Computed values

- Hg₂SrO₂Cl₂ (P2₁/c): an optimally tuned hybrid (PBE-based) tuned short-range exact-exchange mixing parameter 19.0 %, spread of the Wannier function used for tuning 2.05 Å²